## tetragonal rutile tin dioxide, substitutional C impurity at the O site (CO), charge +4, atom: Sn with 5 O at 1.99 to 2.36 Å and 1 C at 2.35 Å, 2.1 Å from the defect
DFT (r2SCAN) results
remark: metastable, as the same atoms form a lower defect; a lower, rearranged state exists
Sn Bader charge q (ground state): 2.37 e
Bader charge difference Δq of Sn (defective minus pristine crystal): -0.21 e